DFT results

We ran DFT-HSE06 on the point defect P_C (next to 3 Mo and 3 Ti) in C2Mo3N2Ti (space group P3m1) (sublattice concentration 1/8) and found that its near-Fermi-level density of states (DOS, window half-width ≈ 0.4 eV) is 0.217 states/eV per atom, its spin polarization ratio near the Fermi energy is -22.17 %, its cell spin magnetic moment is 3.887 μB and its max. atomic spin moment ms is 0.535 μB.
When the neutral point defect Sb_In in In2Ni6SbSn (space group P-6m2) (30-atom simulation cell) is calculated with DFT-PBEsol, the near-Fermi-level density of states (DOS, window half-width ≈ 0.4 eV) is 0.593 states/eV per atom.
When Co6Ge2Sc3U (space group P3m1) is calculated with r2SCAN+SOC, the near-Fermi-level density of states (DOS, window half-width ≈ 0.4 eV) is 0.985 states/eV per atom.
When the neutral point defect V_As in As2Sc3Te (space group P6_3/mmc) (48-atom simulation cell) is calculated with DFT-r2SCAN, the near-Fermi-level density of states (DOS, window half-width ≈ 0.4 eV) is 0.367 states/eV per atom.
When the neutral point defect V_Ga in BaGa2Ge2 (space group Cmcm) (30-atom simulation cell) is calculated with r2SCAN+SOC, the near-Fermi-level density of states (DOS, window half-width ≈ 0.4 eV) is 0.241 states/eV per atom.
When the neutral point defect S_i in Hf3S4Se4Ti (space group P-3m1) (36-atom simulation cell) is calculated with rVV10, the near-Fermi-level density of states (DOS, window half-width ≈ 0.4 eV) is 0.178 states/eV per atom.
When GeNi (space group P4/nmm) is calculated with rVV10, the near-Fermi-level density of states (DOS, window half-width ≈ 0.4 eV) is 0.346 states/eV per atom.
We ran rev-vdW-DF2 on the point defect Al_Mg (next to 6 Mg and 8 Zn) in Mg5PtZn4 (space group P4/mmm) (sublattice concentration 1/20) (remark: doubtful) and found that its near-Fermi-level density of states (DOS, window half-width ≈ 0.4 eV) is 0.288 states/eV per atom.